| compound | system | theory | shortest Ru–Ru bond length [angstrom] | Ru-Ru bond length (max) [angstrom] | substrate–adsorbate bond distance d(Ru–O) [angstrom] |
|---|---|---|---|---|---|
| Ru(0001)-p(2×2)-O (θ = 1/4, hcp sites) | surface Ru atom (bonded to 9 Ru, and to O of the adsorbate; 1.2 Å below the adsorbate-free surface's top heavy atom) beside intact adsorbed EtOH, at a coverage of 0.99/nm² | r2SCAN+rVV10 | 2.57 | 2.72 | 2.21 |